Simulation summary

Formula  Space group  System  Method  Remark  Result
theta-TaN  -  Ta-site Ti, 1 in every 18 substituted  PBEsol  -  substitution energy -0.59 eV
Zn2STe  R3m  -  SCAN  -  computed smallest direct gap 0.667 eV
Ba4SrIn6  P-6m2  In-site Al (10-fold site), 1 in every 18 substituted  HSE06  -  substitution energy 0.49 eV
MoNi2Si3  R3m  Si-site Ga (site 2 of 3), 1 in every 12 substituted  r²SCAN  -  lattice constant a 3.767 Å; lattice constant c 20.11 Å; mean distance from the doped site to its 4 nearest neighbours 2.383 Å; change in volume per atom 0.863 %
Au8Ag  I4/mmm  (110) surface, 12.2 Å film  LDA  -  work function 5.22 eV
ordered Ba3Sn0.5Ge0.5O  Fm-3m  -  PBEsol  -  energy of formation -1.38 eV/atom
TiTa2Si2  P4/mbm  -  PBEsol  -  bulk modulus 205 GPa
HfVSnS6  Cm  2D slab, 1-layer slab  HSEsol  -  net moment 0.11 μB/atom
Ti4GeSb7  Pm  neutral Sb vacancy (site 3 of 7), 24-atom cell, from the pure elements  PBEsol  -  defect formation energy 2.23 eV
AgCuHgGeS4  I-4  S-site As, 1 in every 16 substituted  r²SCAN  -  substitution energy 1.20 eV
KCuH2  C2/m  neutral K-site vacancy, 32-atom simulation cell, with respect to the elemental phases  LDA  doubtful: it includes the strain energy of another functional's geometry  defect formation energy 1.93 eV
La3Rh4Ga2(010) slab  C2/m  8.4 Å slab  r²SCAN  -  work function 3.18 eV
La2HfO5  Cmcm  La-site Y, 1 in every 8 substituted  HSE06  -  lattice constant a 4.181 Å; lattice constant b 11.87 Å; lattice constant c 11.11 Å; mean distance from the doped site to its 6 nearest neighbours 2.312 Å; change in volume per atom -1.482 %
Ba2SiSeS4  Cm  -  PBEsol  -  volume 26.8 Å³/atom
LuYO4(010) slab  Cm  7.3 Å slab  HSE06  -  mean distance to the nearest neighbour 1.914 Å; distance between the film's outermost nuclei 5.572 Å; shortest distance between two atoms 1.439 Å
K4Zr5O12  P-3m1  Ba substituting for K (site 2 of 2), 1 in 8  r²SCAN  -  substitution energy -0.60 eV
ordered MgGe0.5Si0.5O3  P21/c  -  rigid-ion Morse (force field)  -  shear modulus (Hill average) 120.7 GPa; Young's modulus (Hill average) 308.2 GPa; Poisson's ratio (Hill average) 0.276; longitudinal speed of sound in a polycrystal 9.311 km/s; transverse speed of sound in a polycrystal 5.176 km/s; elastic Debye temperature 823.8 K
Pd3NiSe4  P42/m  Pd-site Cr (site 1 of 2), 1 in every 12 substituted  HSE06  doubtful: the average over energy may be far from the value at the Fermi level itself, and can even change the other way  density of states within about 0.4 eV of the Fermi level 0.034 states/eV per atom; spin polarisation near the Fermi level 11.35 %
EuGa  C2/m  (001) surface, 5.2 Å film  PBEsol  doubtful  density of states within about 0.2 eV of the Fermi level 1.617 states/eV per atom
ordered Zr0.5Ti0.5N  P4mm  neutral N-site vacancy (site 4 of 6), 48 atoms per supercell  r²SCAN  -  density of states within about 0.4 eV of the Fermi level 0.411 states/eV per atom
BaYAgS2Se  Cmcm  Se-site As, 1 in every 6 substituted  HSE06  doubtful  net spin moment of the cell 1 μB; largest spin moment on one atom 0.285 μB
MnCo3Al4  P4/mmm  -  PET-OMat-S (machine-learned potential)  without LO-TO splitting  top optical phonon 390 cm-1
Rb2TiBr6  Fm-3m  neutral Br interstitial, 36-atom cell  PBEsol  doubtful  net spin moment of the cell 0.000 μB; largest spin moment on one atom 0.120 μB
MoSSe  -  Se-site P in a sheet, 1 in every 12 substituted  PBEsol  -  electron affinity 5.43 eV
SrScPd2Al(100) slab  I-4m2  8.5 Å slab  HSE12s+SOC  -  computed band gap 0.00 eV
ordered WS0.25Te1.75  Cm  neutral W-site vacancy (site 2 of 4), 24 atoms per supercell  r²SCAN+rVV10  -  mean outward shift of the defect site's first shell of neighbours -0.058 Å; largest shift of a host atom 0.413 Å
BaCaZnBi2  Cmc21  -  HSE06  -  computed widest gap near the Fermi level 0.408 eV; computed gap between filled and empty levels 0.408 eV
TiNb2WAl12  Cmm2  neutral antisite W on the Nb sublattice (site 2 of 2), 48-atom simulation cell, with respect to the elemental phases  PBEsol  -  defect formation energy 1.13 eV
GdTaO4  P2/c  Ti substituting for Ta, 25% Ti  PBEsol  -  computed widest gap near the Fermi level 3.242 eV; computed gap between filled and empty levels 0.000 eV
Y2IrSi2  -  (100)-oriented film, thickness ≈ 13 Å, indices referred to the ordered cell, La substituted for the outermost Y  PBEsol  -  density of states within about 0.2 eV of the Fermi level 0.617 states/eV per atom
Sc10Ge3Te3  P31m  Ge-site As, 1 in every 9 substituted  HSE06  -  density of states within about 0.4 eV of the Fermi level 0.598 states/eV per atom
Ta7Rh6  R-3m  -  r²SCAN  -  density of states within about 0.4 eV of the Fermi level 0.808 states/eV per atom